DFT results

When Sr8MgZn2 (#12) is calculated with r2SCAN meta-GGA, the nearest neighbours (Sr–Zn) is 3.34 Å and the nearest neighbours (Sr–Mg) is 3.69 Å. When Tl2HgTeSe (#11) is calculated with r2SCAN+rVV10, the nearest neighbours (Hg–Se) is 2.64 Å, the nearest neighbours (Hg–Te) is 2.83 Å and the nearest neighbours (Tl–Se) is 3.06 Å.